Simulation summary

Calculations on nickel-site zinc in shandite Ni$_3$Pb$_2$S$_2$ (site fraction 1/12) with DFT-r2SCAN yield a lattice parameter along the a axis of 5.676 Å, a c-axis length of 13.67 Å, a mean distance between the dopant and its 2 nearest neighbours of 2.241 Å and a relative change in volume per atom of 1.907 %.

Calculations on the (100) BaPt$_2$Zn$_2$ surface (#139) (film thickness 4.3 Å) with DFT-HSE06 yield a calculated bandgap of 0.0 eV.

With TPSS, we obtain for the (010) Pb$_3$SSe$_2$ surface (#11) (film thickness 8.5 Å) an electron affinity χ of 3.3 eV.

With DFT-r2SCAN, we obtain for a (11-20) film of SrIrNiZn (t ≈ 8 Å, outermost Ir atoms replaced with Ru) (remark: doubtful) a vacuum work function of 3.7 eV.